{"compound": "SrAu2SiSSe3", "space_group": "P1", "system": "on the lattice of SrAg2SiSSe3", "method": "DFT-r2SCAN", "average nearest-neighbor distance ⟨dNN⟩ [Å]": 2.403, "mean distance d_avg of the 5 nearest atoms from the Au site [Å]": 2.733}
{"compound": "KY2F7", "space_group": "Cmmm", "system": "on the lattice of KSc2F7", "method": "DFT-r2SCAN", "average nearest-neighbor distance ⟨dNN⟩ [Å]": 2.171, "mean distance d_avg of the 7 nearest atoms from the Y site [Å]": 2.137}
{"compound": "cobalt monoboride", "space_group": "P63/mmc", "system": "on the lattice of PtB", "method": "DFT-r2SCAN", "average nearest-neighbor distance ⟨dNN⟩ [Å]": 2.088, "mean distance d_avg of the 6 nearest atoms from the Co site [Å]": 2.333}
{"compound": "molybdenum diarsenide", "space_group": "C2/m", "system": "+1.6% biaxial strain in the (001) plane, other dimensions held", "method": "DFT-r2SCAN", "average nearest-neighbor distance ⟨dNN⟩ [Å]": 2.576, "shortest bond length from As to its first coordination sphere [Å]": 2.485, "first-shell As bond distance (max.) [Å]": 2.991}